Simulation summary

r²SCAN+rVV10 gives Tl₂SmCl₅(110) surface (space group Pnma) a surface energy of 0.32 J m-2.
r²SCAN+rVV10 predicts that the (311) surface of Tm5S7 (space group C2/m) has a surface energy of 0.76 J m-2.
r²SCAN+rVV10 gives the (1-32) surface of LiAlGe6 (space group P-1) a surface energy of 1.15 J m-2.
r²SCAN+rVV10 gives Rb₂HgZn₂GeTe₆(10-1) surface (space group C2/c) (remark: perhaps lowered by a distortion) a surface energy of 0.32 J m-2.
DFT (r2SCAN) predicts that the (221) surface of Sn2Ge3SiO12 (space group Cmm2) has a surface energy of 1.07 J m-2.
DFT-PBEsol predicts that the (211) surface of Rh4Zn3Al (space group Im-3m) has a surface energy of 2.37 J m-2.
DFT (r2SCAN) predicts that LiNi₂P₂(001) surface (space group I4/mmm) (no spin) has a surface energy of 1.02 J m-2.
r²SCAN+rVV10 gives the (01-18) surface of LuBiSe2 (space group R-3m) (remark: perhaps lowered by a distortion) a surface energy of 0.38 J m-2.
DFT-PBEsol predicts that Nb₄BAs₃(11-22) surface (space group P6₃/mmc) has a surface energy of 2.60 J m-2.
DFT (r2SCAN) predicts that the (210) surface of LuRh2In (space group Fm-3m) has a surface energy of 1.76 J m-2.
DFT (r2SCAN) gives Hf₅Al₃N(11-21) surface (space group P6₃/mcm) a surface energy of 2.12 J m-2.
r²SCAN+rVV10 predicts that the (2-1-13) surface of KAu3SnSi2Te6 (space group R3) has a surface energy of 0.36 J m-2.